Calculated properties

Compound; Space group; System; Theory; Remark; Result
zircon-type hafnium(IV) silicate; -; substitutional La impurity at the Hf site (La_Hf), net spin moment: 2 μB for charge +1, 1 μB for charge 0; r²SCAN; "less sure for a partly filled level; one charge would lose its carrier to a band; depends on the cell's size; this method missed its lab check"; "trap level Et − Ev (0/+) -0.11 eV; trap depth Ec − Et (0/+) 6.11 eV"
NbAl₃ (niobium trialuminide); #139; vacancy-assisted Rh migration, on the Al sublattice, in a pair with one Al vacancy; r²SCAN; this method missed its lab check; Ea for diffusion at constant cv 1.91 eV
amorphous In-Ga-Zn-O (In:Ga:Zn = 2:3:1); -; "O atom (neighbours Ga at 1.84 Å (which has 4 O), Ga at 2.06 Å (5 O), In at 2.38 Å (6 O), In at 2.45 Å (6 O); 2.3 Å from the defect) at an O vacancy with one H 5.5 Å away (charge +1; as H on metal; the missing O was bonded to 1 In and 2 Ga; the metals nearest to the vacant site are Ga at 1.8 Å, Ga at 2.1 Å, In at 2.3 Å, Ga at 2.8 Å and Ga at 3.3 Å)"; r2SCAN ΔSCF; "not checked against measurements; a learned potential made the glass; without the cell's charged background, about 0.2 eV higher per unit of positive charge"; ΔBE(O 1s) relative to the O mean in the defect-free film -0.03 eV
amorphous In-Ga-Zn oxide (In:Ga:Zn = 1:3:2); -; "In atom (bonded to 4 O and 1 H; to 5 O without the defect; 2.00 Å from the defect) at an O vacancy holding one H (charge -1; as H on metal; the missing O was bonded to 2 In, 1 Ga and 1 Zn; nearest metals Ga at 2.1 Å, In at 2.2 Å, Zn at 2.2 Å, In at 2.4 Å and Zn at 3.2 Å)"; r²SCAN; "not checked against measurements; a learned potential made the glass; it may ionize in a larger cell; metals trap two of the electrons, and in HSE06 such forms are almost never as stable as charge +1; without the cell's charged background, about 0.2 eV higher per unit of positive charge; with the core hole its sign may differ"; "In 1s binding energy shift without final-state effects, relative to the In average in the defect-free film -0.07 eV; ΔEB(In 1s, initial state) with respect to the same site in the defect-free cell 0.18 eV"
cubic diindium trioxide; -; N–H complex (N_O–Hᵢ), spin-polarized, total moment 1 μB at charge state +3 and 0 μB at charge state +2, not the lowest-energy structure but a metastable one at charge state +3; HSE06; "it has rearranged away from the named sites; one charge is never the lowest (negative U); the pair isn't bound at some charges; one vibration describes it poorly; the host also self-traps holes; such barriers missed their lab check, and real ones can be far lower"; "hole capture barrier Eb (classical, CCD, initial charge state q = +2) 0.10 eV; non-radiative hole-capture barrier by Marcus theory, starting from charge state +2 0.09 eV"
antipolar Pbca phase of ZrO₂ with uncompensated oxygen vacancies at 3.12% of the oxygen sites; -; constrained to polar-phase (001) (ε_biaxial = 0%), own most stable orientation, Zr₃₂O₆₂ per cell; LDA; not checked against measurements; energy referenced to the polar Pca21 film -15.8 meV per formula unit
(101)-oriented alpha-cristobalite SiO₂ with 4.9 Q3 Si-OH surface sites per nm²; -; band of the rock of CH3 bonded to O (6 modes per cell) at the reacting site before the step O-Hf(OMe)3* + H2O → O-Hf(OH)(OMe)2* + MeOH (earlier: Hf(OMe)4 monomer binds at O-H and loses OMe as MeOH), cell covering 1.6 square nanometres; PBEsol; "not checked against measurements; rough, from few k-points"; IR band intensity per simulation cell (sum over both field directions parallel to the surface) 66 km/mol
PtAl₂ (platinum dialuminide); #225; vacancy-assisted Mg migration, at an Al lattice site with a paired Al vacancy, rich limits bounded by the pure elements or by spontaneously forming vacancies, no competing compounds included; PBEsol on r2SCAN geometries; "the same calculation in r2SCAN missed its lab check; diffusion in real samples may be far faster"; "Q with thermal equilibrium vacancies (Pt-rich limit) 2.05 eV; Q with thermal equilibrium vacancies (Al-rich limit) 3.35 eV"